Crystal, Space group, System, experimental value, Method, Result
AuRuF7, #4, -, -, r²SCAN+rVV10, heat of formation -1.64 eV atom⁻¹
Ge2TeS6, #1, -, -, r²SCAN+rVV10, heat of formation -0.23 eV atom⁻¹
ZrSiTe4, Cmc21, -, -, r²SCAN+rVV10, modulus of rigidity 21 GPa; Young's modulus 51 GPa
Li2Mn2GaTe5(1 0 1), #5, -, -, r²SCAN, surface energy σ 0.33 J m⁻²
NaGa3Si2N6, #157, -, -, r²SCAN, crystal density 4.70 g/cm^3; cohesive energy of the solid 4.91 eV atom⁻¹
CaCu3O4, #223, -, -, r²SCAN+U, "energy gain ΔE of the lowest spin order identified, collinear or noncollinear, vs. the candidate's own order 0.0 meV per magnetic atom; energy lowering due to spin noncollinearity with the structure frozen 1.1 meV per magnetic atom; E(lowest collinear) − E(noncollinear) 0.0 meV per magnetic atom; E(lowest coplanar or collinear) − E(noncoplanar) 0.0 meV per magnetic atom; stabilisation of the most favourable collinear or non-collinear magnetic structure with respect to FM 74 meV per magnetic atom; magnetisation with non-collinear order allowed 0.00 T"
GaRuO4, I41md, -, -, r²SCANh, calculated E_gap 1.22 eV
Hf2Nb2Mn6GaAl(20-21), #156, -, -, r²SCAN, surface energy σ 2.22 J m⁻²
Cu2BeGeSe4, #82, -, -, HSE, calculated E_gap 1.38 eV
trigonal Bi2Ge2Te5, -, -, "density = 7.244 g/cm³ (trigonal, calculated from lattice parameters)", vdW-DF3-opt2, crystal density 7.10 g/cm^3; E_hull (compound itself excluded from the hull) 31 meV atom⁻¹; Fermi-level density of states 0.09 per eV per atom
SrLa3SbSe4, P21/m, -, -, r²SCAN, volume per atom 30.7 A^3/atom
Sn2Sb2O5, #14, -, -, r²SCAN, heat of formation -1.44 eV atom⁻¹
calcite-type FeBO3(10-14), -, -, -, r²SCAN+U, surface energy σ 0.86 J m⁻²
SrSiO3, #128, spin-paired calculation, "SrSiO3 (monoclinic, C2/c): density = 3.65 g/cm³", r²SCAN, crystal density 3.46 g/cm^3; cohesive energy of the solid 6.16 eV atom⁻¹
K9Sr2Si3O12(NO3), #146, -, -, r²SCAN, calculated E_gap 1.40 eV
MgCoN, #131, "double counting: fixed, bands: pbesol, kelvin: 600", -, "PBEsol+DMFT at 600 K with a fixed double counting, paramagnetic", energy gap from paramagnetic DMFT 0.0 eV; ratio of the DMFT effective mass to the band mass 3.19; DMFT-calculated electronic heat capacity coefficient per f.u. 21.7 mJ/(mol K²); largest screened local moment along one axis from paramagnetic DMFT 1.05 μ_B; max. local √⟨m_z²⟩ (DMFT) 1.67 μ_B